DFT results

We ran ωB97M-V//r2SCAN+rVV10 on the reaction Ir(MeCp)(chd) → Ir(MeCp)* + chd (Ir(MeCp)(chd) = (1,3-cyclohexadiene)(methylcyclopentadienyl)iridium) on amorphous SiO2 with 4.1 OH per 100 Å² of surface (1.45 nm² supercell) (remark: not checked against measurements; one patch of a glass that a learned potential made; the slab has a lower form) and found that its reaction energy between isolated reactants and isolated products is 3.25 eV and its energy of the separated products relative to the separated reactants, with surface annealing is 2.80 eV.
When the reaction Ru(tmm)(CO)3 → Ru(tmm)(CO)2* + CO* (Ru(tmm)(CO)3 = tricarbonyl(trimethylenemethane)ruthenium) at a full inhibitor layer of pyridine (bound by pyridine → C5H4N* + ½ H2; 4.2 per nm²), less one molecule per cell, on Pt (111), bare (1.67 nm² supercell) is calculated with rev-vdW-DF2//r2SCAN+rVV10 (remark: not checked against measurements; the inhibitors move aside, over an unknown barrier), the reaction energy with the products still adsorbed, referenced to the separated reactants is -0.70 eV.
When the reaction Mo(PhEt)2 → Mo(PhEt)* + PhEt (Mo(PhEt)2 = bis(ethylbenzene)molybdenum) on clean a-Al2O3 surface (1.11 nm² supercell) is calculated with optB88-vdW//r2SCAN+rVV10 (remark: not checked against measurements; one patch of a glass that a learned potential made), the reaction energy between isolated reactants and isolated products is -0.16 eV.
We ran ωB97M-V//r2SCAN+rVV10 on the reaction Hf(NEtMe)4 → Hf(NEtMe)3* + NEtMe* (opening one of the surface's Si-N bonds; Hf(NEtMe)4 = tetrakis(ethylmethylamido)hafnium) on Si3N4 (amorphous, 4.3 F and 4.3 NH per nm² of surface) (1.16 nm² supercell) (remark: not checked against measurements; its edge-sharing tetrahedra may be unusually reactive; one patch of a glass that a learned potential made; the slab has a lower form) and found that its reaction energy with the products still adsorbed, referenced to the separated reactants is -1.63 eV.
When the reaction RuO4 → RuO3* + O* at a full inhibitor layer of octylphosphonic acid (bound by OctPO3H2 → PC8H18O3* + ½ H2; 5.0 per nm²) on bare TiN(100) (1.78 nm² cell) is calculated with r2SCAN+rVV10 (remark: not checked against measurements; its electronic state is in doubt; other bonds change too), the reaction energy with the products still adsorbed, referenced to the separated reactants is -3.45 eV.
We ran optB88-vdW//r2SCAN+rVV10 on the reaction Hf(NO3)4 → HfN4O12* (with its ring open) at a full inhibitor layer of butanethiol (bound by BuSH → C4H9S* + ½ H2; 6.1 per nm²), less one molecule per cell, on bare W(110) (1.48 nm² cell) (remark: not checked against measurements; other bonds change too; the inhibitors move aside, over an unknown barrier; the reference layer relaxed to a lower form) and found that its reaction energy with the products still adsorbed, referenced to the separated reactants is -10.47 eV.
When the reaction [C6H6N]* + HfCp(OMe)3 → OMe* + [C6H6N]Hf(C5H5)(OMe)2 (HfCp(OMe)3 = (cyclopentadienyl)trimethoxohafnium) at a full inhibitor layer of aniline (bound by aniline + OH* → C6H6N* + H2O; 4.2 per nm²), less one molecule per cell, on amorphous HfO2 with 6.7 OH per 100 Å² of surface (1.19 nm² supercell) is calculated with optB88-vdW//r2SCAN+rVV10 (remark: not checked against measurements; one patch of a glass that a learned potential made), the reaction energy between isolated reactants and isolated products is 0.29 eV.
When the reaction O-[C6H11]* + MoO2Cl2 → O-MoOCl2(O[C6H11])* at a full inhibitor layer of 3-hexyne (bound by hexyne + H* → C6H11*; 2.8 per nm²) on wz-CoO(0001) with 5.7 bridging OH nm⁻², as a model of the native oxide on cobalt (1.40 nm² supercell) is calculated with rev-vdW-DF2//r2SCAN+rVV10 (remark: not checked against measurements; this method nearly closes the oxide's gap), the reaction energy with the products still adsorbed, referenced to the separated reactants is -0.12 eV.